Simulation summary

- K2Cu2PaSe4 (space group C2/m): r²SCAN+rVV10 shifted to the HSE06 gap refractive index at long wavelengths 2.42, electronic permittivity 5.86, refractive index at 589 nm 2.61, birefringence at long wavelengths 0.232, birefringence at 589 nm 0.307, onset of direct absorption at 1 per μm 2.13 eV
- Sr2OI2 (space group Ibam): r²SCAN+rVV10 hole mass (along c) 0.84 m_e, hole mass (along a) 1.4 m_e, hole mass (along b) 3.9 m_e